Na3NbI2F6 (11-20) (P-3) by r2SCAN+rVV10 -> E_surf 0.3 J/m2
AgAuI2 (Ibam) by r2SCAN+rVV10 -> D_calc 7.35 g/cc, signed distance to the hull of all other phases (positive above) -2 meV atom⁻¹, cohesive energy 2.63 eV per atom
Ba2SiTe4 (P21/m) by r2SCAN+rVV10 -> formation enthalpy -1.3 eV per atom
CuAuO3 (Cc) by r2SCAN+rVV10 -> mean atomic volume 11 Å³/atom
NaBiNi2O6 (P312) by r2SCAN+U -> D_calc 5.55 g/cc, signed distance to the hull of all other phases (positive above) 79 meV atom⁻¹
RbSrPd4 (F-43m) by DFT (r2SCAN) -> total magnetic moment per atom 0.0 Bohr magnetons per atom
TiW2Os3N2 (0001) (P-3m1) by DFT (r2SCAN) -> E_surf 2.9 J/m2
Tl2Cd3Cl8 (R-3m), In on Cd's site by the study of a defect (r2SCAN+rVV10, against HSE06's band edges) -> ΔEf of the defect at midgap under optimal growth conditions for its formation 0.08 eV
VAu4 (I4/m) by DFT (r2SCAN) -> total magnetic moment per atom 0.0 Bohr magnetons per atom; vs expt.: saturation moment per atom 0.2 μB (0 K, approximate value, ordered alloy)
Rh2Ir2Be3 (001) (I4/mmm) by PET-MAD, on a structure that it relaxed and DFT didn't -> nitrogen adatom adsorption energy Ead predicted by an ML potential on its own relaxed structure -1.18 eV, oxygen adatom adsorption energy Ead predicted by an ML potential on its own relaxed structure 0.00 eV, MLIP adsorption energy difference (N minus O) at MLIP-optimized geometries -1.18 eV
Mg2ZnO3 (I4/mmm) by DFT (r2SCAN) -> formation enthalpy -2.5 eV per atom
AcS (Fm-3m), (100) surface by DFT (PBE) -> work function 2.0 eV
10^19.85 cm⁻³ B-doped silicon grown at a temperature of 1200 °C by VASP (PBEsol with hybrid band edges) -> log10 of the free hole concentration p in cm⁻³ 19.85, acceptor ionisation energy 0.0274 eV, log₁₀ of the solubility C_sol in cm⁻³ 19.95, supersaturation of the dopant -0.0572 eV
Pd4Hg (I4/m) by DFT (r2SCAN) -> formation enthalpy -0.1 eV per atom
ordered K1.5Na0.5MoO4 (C2/c) by DFT (r2SCAN) -> total magnetic moment per atom 0.0 Bohr magnetons per atom
9 µm of 2H-BP, doped to 2e15 cm⁻³ by DFT (PBEsol) -> energy of formation from the binary constituents 7.2 meV atom⁻¹